Computed values

[rev-vdW-DF2//r²SCAN+rVV10] amorphous HfO₂ with 6.7 OH/nm², H2 adsorbed on a full inhibitor layer of (dimethylamino)trimethylsilane (bound by SiMe3(NMe2) + H* → SiC3H9* + C2H7N; 2.5 per nm²), supercell area of 1.19 nm² (remark: r2SCAN+rVV10 missed its lab check on layers' densities and losses; one patch of a glass that a learned potential made): energy change on adsorption of the intact molecule (negative if bound) = -0.13 eV
[r2SCAN] Ru substituting for Ni at the Σ9 (221)[11̄0] symmetric tilt grain boundary in CsCl-type NiAl, on a Ni site at a distance of 2.7 Å from the grain boundary plane, 1 solute atom per 0.74 nm² of boundary (remark: not checked against measurements): solute segregation energy, referenced to a substitutional site in bulk NiAl (negative values favour segregation) = 0.34 eV
[RPBE ΔSCF on r²SCAN+rVV10 geometries] pristine rhodium (111) substrate, surface Rh atom (bonded to H and 9 Rh, and to Si of the adsorbate; 0.1 Å above the adsorbate-free surface's top heavy atom; one of 2 alike) beside reacted SiH2Cl2 (split into Cl2Si (on Rh) and 2 × H (on Rh)), surface concentration Γ = 1.01 nm⁻² (remark: its lab check passed, but had no case like this; other products may be lower): Fermi-referenced Rh 3d5/2 XPS binding energy calibrated to a single measured peak = 307.10 eV, XPS chemical shift of Rh 3d5/2 from the substrate component = -0.12 eV
[HSE06 + one-dimensional multiphonon theory] Si-I, nearest-neighbor In_Si–B_Si pair, spin magnetic moments of 1 and 0 μB in charge states -1 and -2, respectively (remark: the pair isn't bound at some charges; from an extrapolated curve; other routes probably dominate; such values missed their lab check badly, and real capture can be far faster): direct NMP hole capture cross section, 300 K, charge state -2 = 3.1e-18 cm², direct NMP hole capture cross section, 150 K, charge state -2 = 3.5e-19 cm², direct NMP hole capture cross section, 450 K, charge state -2 = 1.9e-17 cm², nonradiative hole capture coefficient at room temperature, direct multiphonon emission, for a centre initially in charge state -2 = 4.8e-11 cm³/s, Ea of the hole-capture cross-section σp(T) around 300 K (initial charge state q = -2) = 0.11 eV
[r²SCAN+rVV10] isolated Bi adatom on Ir(111) (remark: this method missed its lab check on metal adatoms): adatom adsorption energy E_ads (gas-phase atom as zero, negative if bound) = -4.391 eV
[HSE06] theta-Al₂O₃, nearest-neighbor V_O–V_O pair, ground-state configuration in each charge state (remark: the supercell may bias an open shell's anisotropy; its two charges lie on unlike sites or axes; not checked against measurements): CTL (0/-1) referenced to the valence band edge, cell volume changed hydrostatically by -1.5% = 6.426 eV, CTL (0/-1) referenced to the valence band edge, cell volume changed hydrostatically by +1.5% = 6.328 eV, thermodynamic transition level ε(0/-1) relative to the valence band maximum under -2% biaxial strain in the (001) plane = 6.549 eV, thermodynamic transition level ε(0/-1) relative to the valence band maximum under +2% biaxial strain in the (001) plane = 6.199 eV, Fermi level above EV at which the stable charge state changes between 0 and -1, at -1% strain under uniaxial stress along [100] = 6.360 eV, Fermi level above EV at which the stable charge state changes between 0 and -1, at +1% strain under uniaxial stress along [100] = 6.400 eV
[r2SCAN] amorphous InGaZnO4 of low density (5.53 g/cm³), In atom (with a share of the trapped electrons; neighbours O at 2.12, 2.21, 2.24 and 2.42 Å; nearest metal In at 2.77 Å; 4.03 Å from the defect) at interstitial H (charge -1; as a hydroxyl; nearest metals Zn at 2.4 Å, Zn at 2.4 Å, Ga at 2.5 Å, In at 2.9 Å and Ga at 2.9 Å) (remark: a learned potential made the glass; metals trap two of the electrons, and in HSE06 such forms are almost never as stable as charge +1; includes a lasting rearrangement of the glass): ns(defect) − ns(no defect) within the same atom's sphere = 0.17
[HSE06 ΔSCF on r²SCAN+rVV10 geometries] (101) face of alpha-cristobalite SiO₂ carrying 4.9 hydroxyls per square nanometre as single silanols, C atom (in C8H13HfO; bonded to 3 H and C) of the adsorbed product of the step O-H* + Hf(MeCp)2Me(OMe) → O-Hf(MeCp)Me(OMe)* + MeCpH, surface concentration Γ = 0.61 nm⁻² (remark: its lab check passed, but had no case like this; the product may have lower forms): C 1s core-electron binding energy (CEBE) from the adsorbate-free substrate's vacuum level on a scale anchored to one measured line = 290.90 eV
[HSE06-D3(BJ)//r²SCAN+rVV10] Ge(111), with one Cl on each top Ge atom, etch step (*Ge)3GeCl + HF(g) → (*Ge)3GeF + HCl(g) (HF replacing Cl), 1.25 nm² cell (remark: its k-points omit Γ, so the gap may be too wide): theoretical band gap of the thin slab before the reaction step, including surface states = 1.72 eV, slab valence band maximum (VBM) including surface states, relative to vacuum, before reaction = -6.53 eV, LUMO level of the slab before the etch step (E_vac = 0) = -4.81 eV, theoretical Eg of the thin slab at the TS, surface states included = 1.66 eV, theoretical E_LUMO − E_HOMO of the reacted thin slab (surface states counted, any gas product removed) = 1.72 eV, slab HOMO energy vs. vacuum after reaction, with any gas-phase product removed = -6.63 eV
[transition-state theory on r²SCAN+rVV10] Mo(110), with half a layer of O in threefold hollows (2×1), reaction aniline → C6H6N* + H* (by C-H scission, with the H going to the surface's O), 1.12 nm² cell, gas at 10 Pa (remark: this method missed its lab check on sticking probabilities; the product can fall back, so it assumes a further step that takes 1 s; with estimated vibrations): lg(r_net / s⁻¹) per site, competing pathways excluded, T = 150 °C = -6.1, lg(r_net / s⁻¹) per site, competing pathways excluded, T = 250 °C = -6.5, lg(r_net / s⁻¹) per site, competing pathways excluded, T = 350 °C = -7.8, lg(r_net / s⁻¹) per site, competing pathways excluded, T = 450 °C = -8.7
[r2SCAN] wurtzite BeO, Ru_Be defect: shortest Ru–O separation, defect charge +3 = 1.77 Å, Ru displacement from the ideal lattice site, charge state +3 = 0.29 Å, shortest Ru–O separation, defect charge +2 = 1.84 Å, Ru displacement from the ideal lattice site, charge state +2 = 0.25 Å, shortest Ru–O separation, defect charge +1 = 1.92 Å, Ru displacement from the ideal lattice site, charge state +1 = 0.30 Å
[r²SCAN-D4//ωB97X-D3(BJ)] the gas-phase dissociative ionization e⁻ + PCl2(NHtBu) → PCl(NHtBu)⁺ + Cl + 2 e⁻ (remark: not checked against measurements): 0 K thermochemical limit for the reaction = 10.04 eV
[HISS] As dangling bond (backed by two Ga and one As) near the interface of Al2O3 on As-terminated GaAs(001), 1.2 Å into the GaAs from interface 1, the upper As-terminated (001) face of GaAs against Al2O3, total charge 0, reaction: As• + H2 → As-H + H (remark: one path at one site in one model; the dangling bond's spin starts on another atom; a route with other bond changes is lower; the released atom ends up bonded, not free; not checked against measurements): ETS − EIS = 0.75 eV, reverse reaction barrier = 0.71 eV
[r2SCAN] amorphous In-Ga-Zn oxide (In:Ga:Zn = 3:1:1), O atom (bonded to 3 In; to 4 In without the defect; 2.91 Å from the defect) at interstitial H (charge -1; as H on metal; nearest metals In at 2.0 Å, In at 2.0 Å, In at 2.8 Å, In at 2.9 Å and In at 3.0 Å) (remark: such values missed their lab check; a learned potential made the glass; usually not the lowest form at this charge; includes a lasting rearrangement of the glass): C_Q (e²qQ/h) of ¹⁷O = 6.29 MHz, asymmetry parameter η of the electric field gradient tensor = 0.26
[r²SCAN+rVV10//rev-vdW-DF2] the reaction TiF4* → TiF3* + F* on Al-terminated Al3Ti(110) (remark: this method puts whole depositions too far uphill; may include the slab's own magnetism): reaction energy with each species adsorbed separately = 0.80 eV
[HSE06 on r²SCAN+rVV10 geometries] polar Pca2₁ phase of HfO₂ with 6.25 cat.% Ta and N on 3.12% of anion sites, no applied stress, one quasirandom Hf₃₀Ta₂O₆₂N₂ supercell, single-domain homogeneous reversal by way of the T phase (P4_2/nmc) (remark: the tetragonal structure is distorted): theoretical band gap (at the transition state) = 5.32 eV
[HSE06] Si dangling bond with back-bonds to two Si and one Ge near the interface between SiO₂ and Si₀.₅Ge₀.₅(001) pseudomorphic to Si, 0.8 angstroms inside the Si₀.₅Ge₀.₅ from interface 2 (remark: one site in one model; shallow levels aren't counted): equilibrium trap charge state with the Fermi level at Ev of Si₀.₅Ge₀.₅ = 0.00 e, lowest-energy charge state with the Fermi level at the Si₀.₅Ge₀.₅ CBM = -1 e
[DD-PBE0] interstitial O in amorphous In-Ga-Zn oxide (In:Ga:Zn = 1:4:1), at a site where it rests at charge 0 as a peroxide ion, with O bonded to Ga at 1.95 Å, Ga at 2.09 Å, and O bonded to Ga at 1.92 Å, Ga at 1.96 Å, Fermi level at the conduction band minimum, against ½O2 (remark: a learned potential made the glass; not checked against measurements, and a related check on crystals missed; one site in one model): defect formation energy E^f[X^q] for q = 0 = 1.34 eV, defect formation energy E^f[X^q] for q = -2 = -2.65 eV
[r²SCAN+rVV10 with spin–orbit coupling] S adatom on free-standing monolayer GaS (remark: such values missed their lab check): (2+/1+) CTL above the VBM = -0.73 eV, (2+/1+) CTL below the CBM = 3.53 eV, ε(+2/+1) − E_vac = -7.22 eV
[transition-state theory with Eckart tunneling on r²SCAN-D4//ωB97X-D3(BJ)] gas-phase ligand exchange Cu(acac)2 + SiH2Cl2 → CuH(acac) + SiHCl2OC(CH3)(CHC(CH3)(O)), acac: acetylacetonate (remark: not checked against measurements): log10 of the high-pressure-limit rate constant (cm³ molecule⁻¹ s⁻¹) at 100 °C = -22.6, log10 of the high-pressure-limit rate constant (cm³ molecule⁻¹ s⁻¹) at 200 °C = -21.1, log10 of the high-pressure-limit rate constant (cm³ molecule⁻¹ s⁻¹) at 300 °C = -20.2, log10 of the high-pressure-limit rate constant (cm³ molecule⁻¹ s⁻¹) at 400 °C = -19.5
[HSE06 ΔSCF on r²SCAN+rVV10 geometries] bare monoclinic ZrO2(-111), C atom (in C6H18N3Zr; bonded to 3 H and N; C-N 1.47 Å; one of 5 alike) of reacted Zr(NMe2)4 (split into C6H18N3Zr (on O and Zr) and C2H6N (on Zr)), coverage 0.75 per nm² (remark: not checked against measurements; other products may be lower): ΔEb(C 1s) vs. gas-phase Zr[N(CH3)2]4 (C bonded to 3 H and N) = -0.25 eV
[r²SCAN+rVV10 with PBEsol's Born charges and ε∞] rutile-type TiO₂–SiO₂ superlattice with (001) interfaces, 3 and 3 cation planes in turn, stress-free, space group Amm2, the ideal rutile cell's axes a ≤ b, single domain at 0 K and fixed strain (remark: this method missed its lab check; the cell is polar, so this may be a frozen ferroelectric's response; undoped rutile TiO2 comes out much too soft): out-of-plane dielectric constant between fields of ±1 MV/cm = 21.8, induced polarization perpendicular to the layers at E = 1 MV/cm = 1.85 μC/cm2, stored energy density U at 1 MV/cm along the stacking direction = 0.92 J/cm³
[r2SCAN] polar orthorhombic (Pca21) ZrO2 with Gd on 6.25% of the cation sites and compensating vacancies on 1.56% of the O sites, (111) film at +2% biaxial strain, one quasi-random Zr30Gd2O63 cell, single domain, axis 1 the long one and 3 along the polarization as counted from fluorite (remark: not checked against measurements): elastic stiffness coefficient c11 (Voigt notation) = 262 GPa, elastic stiffness coefficient c22 (Voigt notation) = 357 GPa, elastic stiffness coefficient c33 (Voigt notation) = 363 GPa, elastic stiffness coefficient c23 (Voigt notation) = 114 GPa, elastic stiffness coefficient c13 (Voigt notation) = 72 GPa, elastic stiffness coefficient c12 (Voigt notation) = 95 GPa
[B2GP-PLYP-D3(BJ)//ωB97X-D3(BJ)] electron-induced ion-pair dissociation of gaseous Ge(SiH₃)₄ into SiH₃⁺ and Ge(SiH₃)₃⁻ (remark: not checked against measurements): 0 K thermochemical limit for the reaction = 8.57 eV